DFT results

bare p(2×2) buckled-dimer (100) surface of silicon modified by adding 10.2 hydrogen atoms per square nanometer, recoil ejection of H from the surface, outermost H atom with 1 H-Si bond to the surface, recoil along the outward surface normal, 1.18 nm² cell, 0 K by DFT (r2SCAN) => H–Si bond length to the surface before the recoil 1.49 Å, atoms-in-molecules (AIM) charge on the kicked H before the impulse -0.61 e